Compound, Symmetry, Functional, Result, observed
AgGaTe2, I-42d, HSE06 with spin-orbit coupling, calculated band gap 1.02 eV, "band gap = 1.32 eV (chalcopyrite, 298 K, direct)"
Cl3 I1 Tl4, R3m, r2SCAN+rVV10, density 6.52 g/cm³; cohesive energy 2.87 eV/atom, -
MoOBr4, I4, HSE06, calculated band gap 1.21 eV, -
C1 Co1 Mn1 Si1 Sm1, C2/m, PBEsol, shear modulus 98 GPa; Young's modulus 248 GPa, -
Al1 In1 Se3, R3m, r2SCAN, volume 26.2 Å³ per atom, -
magnesium tungsten oxide, F-43m, r2SCAN, density 2.88 g/cm³; energy above competing phases 104 meV/atom; cohesive energy 6.06 eV/atom, MgWO4 (P2/c): density = 6.89 g/cm³
rubidium metavanadate, Pbcm, PBE, net moment 0.00 μB per atom, -
B1 H1 Sc1, R-3m, PBE, energy of formation -0.71 eV per atom, -